Calculated properties

* eta-Ta2N3 (Pnma), electrons: HSE06 + SOC thermopower at 600 K for a doping level of 1e+18 cm⁻³ 11 μV/K, thermopower at 600 K for a doping level of 1e+19 cm⁻³ 11 μV/K, thermopower at 600 K for a doping level of 1e+20 cm⁻³ 12 μV/K, thermopower at 600 K for a doping level of 1e+21 cm⁻³ 14 μV/K
* Ba3SiO (Pnma), holes: r2SCAN + SOC (remark: The undoped crystal's own electrons and holes change the coefficient by 10 μV/K or more up to 10¹⁹ per cm³ at 600 K and up to 10²⁰ at 900 K, and the second set's often at heavier doping and lower temperature too. Those values, of which some even have their sign reversed, hang on the gap, and on giving electrons and holes the same relaxation time. r2SCAN usually makes a gap too narrow. HSE06 gives these bands a gap of 0.60 eV) thermopower at 600 K for a doping level of 1e+18 cm⁻³ 140 μV/K, thermopower at 600 K for a doping level of 1e+19 cm⁻³ 448 μV/K, thermopower at 600 K for a doping level of 1e+20 cm⁻³ 283 μV/K, thermopower at 600 K for a doping level of 1e+21 cm⁻³ 111 μV/K
* NaCl-type LuBi, hole transport: r2SCAN + SOC (remark: The undoped crystal's own electrons and holes change the coefficient by 10 μV/K or more up to 10²¹ per cm³ at 300 K, up to 10²¹ at 600 K and up to 10²¹ at 900 K, and the second set's often at heavier doping and lower temperature too. Those values, of which some even have their sign reversed, hang on the overlap, and on giving electrons and holes the same relaxation time. r2SCAN can close a real gap. HSE06 gives these bands no gap) thermopower at 600 K for a doping level of 1e+18 cm⁻³ -12 μV/K, thermopower at 600 K for a doping level of 1e+19 cm⁻³ -12 μV/K, thermopower at 600 K for a doping level of 1e+20 cm⁻³ -12 μV/K, thermopower at 600 K for a doping level of 1e+21 cm⁻³ -3 μV/K
* Ba₂Ca₂P₂Se (I4/mmm), conduction electrons: r2SCAN + SOC (remark: The undoped crystal's own electrons and holes change the coefficient by 10 μV/K or more up to 10¹⁹ per cm³ at 900 K, and the second set's often at heavier doping and lower temperature too. Those values hang on the gap, and on giving electrons and holes the same relaxation time. r2SCAN usually makes a gap too narrow. HSE06 gives these bands a gap of 1.00 eV) thermopower at 600 K for a doping level of 1e+18 cm⁻³ -486 μV/K, thermopower at 600 K for a doping level of 1e+19 cm⁻³ -300 μV/K, thermopower at 600 K for a doping level of 1e+20 cm⁻³ -132 μV/K
* SrLa3MgAlO8 (Amm2), electrons: HSE06 + SOC thermopower at 600 K for a doping level of 1e+18 cm⁻³ -502 μV/K, thermopower at 600 K for a doping level of 1e+19 cm⁻³ -306 μV/K, thermopower at 600 K for a doping level of 1e+20 cm⁻³ -130 μV/K
* BN (Fmm2), electrons: HSE06 + SOC thermopower at 600 K for a doping level of 1e+18 cm⁻³ -538 μV/K, thermopower at 600 K for a doping level of 1e+19 cm⁻³ -341 μV/K, thermopower at 600 K for a doping level of 1e+20 cm⁻³ -159 μV/K, thermopower at 600 K for a doping level of 1e+21 cm⁻³ -47 μV/K
* BaSiO₃ (P2₁2₁2₁), conduction electrons: r2SCAN + SOC thermopower at 600 K for a doping level of 1e+18 cm⁻³ -479 μV/K, thermopower at 600 K for a doping level of 1e+19 cm⁻³ -284 μV/K, thermopower at 600 K for a doping level of 1e+20 cm⁻³ -115 μV/K
* BaSr₃Bi₄O₁₂ (P1), conduction electrons: r2SCAN + SOC (remark: The undoped crystal's own electrons and holes change the coefficient by 10 μV/K or more up to 10¹⁸ per cm³ at 600 K and up to 10¹⁹ at 900 K, and the second set's often at heavier doping and lower temperature too. Those values hang on the gap, and on giving electrons and holes the same relaxation time. r2SCAN usually makes a gap too narrow. HSE06 gives these bands a gap of 0.96 eV) thermopower at 600 K for a doping level of 1e+18 cm⁻³ -410 μV/K, thermopower at 600 K for a doping level of 1e+19 cm⁻³ -297 μV/K, thermopower at 600 K for a doping level of 1e+20 cm⁻³ -149 μV/K, thermopower at 600 K for a doping level of 1e+21 cm⁻³ -65 μV/K
* Bi₃AlO₆ (Cmc2₁), hole transport: HSE06 + SOC thermopower at 600 K for a doping level of 1e+18 cm⁻³ 782 μV/K, thermopower at 600 K for a doping level of 1e+19 cm⁻³ 584 μV/K, thermopower at 600 K for a doping level of 1e+20 cm⁻³ 387 μV/K, thermopower at 600 K for a doping level of 1e+21 cm⁻³ 199 μV/K
* Nb₂MoO₈ (P1), conduction electrons: HSE06 + SOC thermopower at 600 K for a doping level of 1e+18 cm⁻³ -630 μV/K, thermopower at 600 K for a doping level of 1e+19 cm⁻³ -433 μV/K, thermopower at 600 K for a doping level of 1e+20 cm⁻³ -244 μV/K, thermopower at 600 K for a doping level of 1e+21 cm⁻³ -117 μV/K
* zircon-type CeSiO₄, conduction electrons: r2SCAN + SOC (remark: The undoped crystal's own electrons and holes change the coefficient by 10 μV/K or more up to 10¹⁸ per cm³ at 900 K, and the second set's often at heavier doping and lower temperature too. Those values hang on the gap, and on giving electrons and holes the same relaxation time. r2SCAN usually makes a gap too narrow. HSE06 gives these bands a gap of 3.09 eV; The electrons are so heavy that they may hop rather than move in bands, which the calculation assumes) thermopower at 600 K for a doping level of 1e+18 cm⁻³ -899 μV/K, thermopower at 600 K for a doping level of 1e+19 cm⁻³ -701 μV/K, thermopower at 600 K for a doping level of 1e+20 cm⁻³ -502 μV/K, thermopower at 600 K for a doping level of 1e+21 cm⁻³ -303 μV/K
* NaAsF₆ (Fm3̄m), conduction electrons: r2SCAN + SOC thermopower at 600 K for a doping level of 1e+18 cm⁻³ -567 μV/K, thermopower at 600 K for a doping level of 1e+19 cm⁻³ -370 μV/K, thermopower at 600 K for a doping level of 1e+20 cm⁻³ -184 μV/K, thermopower at 600 K for a doping level of 1e+21 cm⁻³ -54 μV/K